formula; space group; theory; remark; Pugh's ratio B/G; P-wave velocity V_P [km/s]; transverse speed of sound [km/s]; mean sound velocity v_m [km/s]; Debye temperature (Θ_D) [K]; minimum lattice thermal conductivity κ_min [W/(m·K)]
scheelite-type AgTcO4; I41/a; DFT-r2SCAN; -; 3.69; 3.51; 1.57; 1.77; 221; 0.65
PtAu2In6; Immm; DFT-r2SCAN; metallic, and in good metals electrons carry most of the heat; 3.08; 3.44; 1.64; 1.84; 193; 0.46
Ti2VPdN; P4/mmm; DFT-r2SCAN; metallic, and in good metals electrons carry most of the heat; 1.88; 7.11; 3.97; 4.42; 556; 1.5
CaAsO3; P-1; DFT-r2SCAN; -; 1.91; 5.15; 2.86; 3.19; 389; 1.0
Ti3Ni2Pd2As4; Pm; DFT-r2SCAN; metallic, and in good metals electrons carry most of the heat; 2.31; 5.52; 2.89; 3.24; 385; 1.0
Cd2CP2O6Cl2·5H2O; P-1; r2SCAN+rVV10; -; 1.99; 4.03; 2.21; 2.46; 331; 0.96
zincospiroffite (Zn2Te3O8); -; DFT-r2SCAN; -; 2.26; 3.67; 1.94; 2.16; 262; 0.70
MgMnSe2; Pna21; r2SCAN+rVV10; -; 3.50; 4.33; 1.97; 2.22; 225; 0.53
Sc4Zr3O12; P1; DFT-r2SCAN; -; 2.40; 7.91; 4.09; 4.58; 600; 1.7
La8CN3; C2/m; r2SCAN+rVV10; metallic, and in good metals electrons carry most of the heat; 3.36; 3.16; 1.46; 1.64; 165; 0.38
Hf4InC2Bi; P-6m2; DFT-r2SCAN; metallic, and in good metals electrons carry most of the heat; 1.62; 4.50; 2.62; 2.91; 331; 0.79
VCr2Ge; Ama2; DFT-r2SCAN; metallic, and in good metals electrons carry most of the heat; 0.98; 6.14; 4.04; 4.42; 566; 1.5
Y2Au3Ge; Pmm2; DFT-r2SCAN; metallic, and in good metals electrons carry most of the heat; 2.70; 3.72; 1.85; 2.08; 224; 0.54
Ba2SrZn2P4; C2/m; r2SCAN+rVV10; -; 1.63; 4.66; 2.71; 3.00; 308; 0.67
Ca2Ag3AsO6; C2/m; DFT-r2SCAN; -; 3.20; 5.23; 2.46; 2.77; 338; 0.95
KSbO2; C2/c; DFT-r2SCAN; -; 1.68; 3.62; 2.08; 2.31; 259; 0.61